Calculated properties

With PBEsol, we obtain for O interstitial at the asymmetric Σ27 (1 -4 1)/(-11 -4 5) grain boundary in fcc Rh (35.4° misorientation) (site ranked 1 of 146 by stability with a machine-learned interatomic potential (1 = most stable), 1.09 solute atoms/nm²) (remark: not checked against measurements) a segregation energy vs. lowest-energy bulk site in Rh (E_seg < 0: bound) of -2.24 eV.